First-principles data

1. Al6NiCoRu (P3m1, no. 156): SevenNet-l3i5 (machine-learned potential) K0 102 GPa
2. GaAlP2 (P3m1): GFN1-xTB (tight binding) K0 68 GPa
3. AlPt (R-3m, no. 166): MEAM (force field) K0 213 GPa
4. rutile MnF2 (P42/mnm): PBEsol K0 94 GPa [observed: bulk modulus 89.1 GPa (rutile, 293 K, isothermal, Hill average of single-crystal constants, pulse ultrasonic)]